Crystal & Space group & System & Method & Remark & Result & experimental value \\
\hline
orthorhombic Ti-Mo compound TiMo2 & Cmcm, #63 & - & r2SCAN meta-GGA & - & computed energy gap 0.0 eV & - \\
Ta3MoW4 & Cmmm & - & r²SCAN+D3(BJ)-ATM & - & density of states within about 0.2 eV of the Fermi energy 0.493 states/eV per atom & - \\
HfZnNiAl & P63mc & - & r2SCAN meta-GGA & - & density of states within about 0.2 eV of the Fermi energy 0.328 states/eV per atom & - \\
Ti2Pt & I4/mmm & - & PET-OMat-S (machine-learned potential) & - & elastic constant C44 82.22 GPa; Poisson's ratio from the Hill-averaged bulk and shear moduli 0.326; speed of sound (longitudinal, polycrystalline) 4.801 km/s; S-wave velocity of the polycrystalline material 2.440 km/s; Debye temperature from elastic constants 322.8 K & - \\
trigonal lithium barium calcium antimonide Li2BaCaSb2 & P-3m1, #164 & - & GGA-PBEsol & doubtful: the gap is so narrow that the bands may be inverted & CBM effective mass 0.37 m_0 & - \\
tetragonal RbKH2F4 & I422, #97 & - & r2SCAN meta-GGA & - & total (electronic + ionic) dielectric constant 7 & - \\
cubic yttrium chromium fluoride YCrF6 & Fm-3m, #225 & - & DFT-LDA & doubtful & hole effective mass (harmonic mean over directions) 7.333 m_0 & - \\
triclinic lithium niobium oxide LiNbO3 & P-1, #2 & - & r2SCAN meta-GGA & - & ρ 3.990 g/cm^3; average nearest-neighbor distance ⟨dNN⟩ 1.944 angstrom; unit cell dimension a 5.077 angstrom; b 5.169 angstrom; c-axis lattice parameter 5.314 angstrom; avg. distance from Nb to its 6 NNs 1.997 angstrom & LiNbO3 (point group 3m, R3c): density 4.7 g/cm³ (single crystal) \\
wurtzite BeSe & - & +1.5% isotropic strain within the (11-20) plane & mBEEF & - & E(ε) − E(0) 4.299 meV atom⁻¹; average in-plane normal stress (+ tensile, − compressive) 2.730 GPa & - \\
orthorhombic InAgSSe & I2_12_12_1, #24 & - & GGA-PBEsol & - & ΔHf -0.4 eV per atom & - \\
orthorhombic scandium gallium aluminum nitride ScGa2AlN4 & Pmm2, #25 & uniaxial ε_[100] = +3%, ε⊥ = 0 & r2SCAN meta-GGA & - & average nearest-neighbor distance ⟨dNN⟩ 1.955 angstrom; shortest Al–neighbor distance in the first coordination shell 1.887 angstrom; longest Al bond length in the first coordination shell 1.958 angstrom & - \\
tetragonal molybdenum aluminum antimonide Mo2AlSb3 & P-4m2, #115 & - & rSCAN & - & computed energy gap 0.0 eV & - \\
tetragonal yttrium ruthenium copper carbide YRu2Cu2C & P4/mmm, #123 & - & HSE06 hybrid DFT & - & computed energy gap 0.0 eV & - \\
tetragonal magnesium scandium tin nitride MgSc2SnN4 & I-42m, #121 & - & GGA-PBEsol & - & ΔHf -1.0 eV per atom & - \\
monoclinic InSeS & P2_1/c, #14 & - & ωB97X & - & computed energy gap 6.4 eV & - \\
tetragonal La-Zr compound LaZr3 & P4/mmm, #123 & - & r2SCAN meta-GGA & - & ρ × λ parallel to the c axis 14.80 10⁻¹⁶ Ω m² & - \\
monoclinic strontium niobium oxide Sr2Nb2O7 & C2/m, #12 & - & GGA-PBEsol & - & ρ 4.055 g/cm^3; average nearest-neighbor distance ⟨dNN⟩ 1.962 angstrom; unit cell dimension a 6.881 angstrom; b 10.27 angstrom; c-axis lattice parameter 5.610 angstrom; conventional unit cell angle β 102.1 degrees & Sr2Nb2O7 (Cmc21): density 5.206 g/cm³ (from XRD lattice parameters) \\
monoclinic Ta-Nb-V compound TaNbV3 & Cm, #8 & - & SevenNet-0 (machine-learned potential) & - & volume per atom 16 Å³ per atom & - \\
tetragonal yttrium ruthenium germanide YRu2Ge2 & I4/mmm, #139 & in the CaRu2Ge2 lattice & r2SCAN meta-GGA & - & bulk resistivity at room temperature 22 μΩ cm & - \\
GaAl4P4Bi & R3m & - & PET-OMat-S (machine-learned potential) & - & lowest zone-center optical phonon frequency (negative if imaginary) 37.22 cm⁻¹ & - \\
monoclinic tin molybdenum sulfide SnMoS4 & Cm, #8 & - & TM & - & density of states within about 0.2 eV of the Fermi energy 0.330 states/eV per atom & - \\
orthorhombic zirconium molybdenum carbide ZrMo2C & Cmmm, #65 & in the ZrTa2C lattice & SG4 & - & density of states within about 0.2 eV of the Fermi energy 0.950 states/eV per atom; average band velocity magnitude at EF 3.134 10⁵ m/s & - \\
TiAl2Si2 & P-3m1 & - & RPA@r²SCAN & - & ΔHf -0.1 eV per atom & - \\
tetragonal ordered Ga0.5Al0.5N & P4/nmm, #129 & - & r2SCAN meta-GGA & - & computed direct band gap 2.910 eV & - \\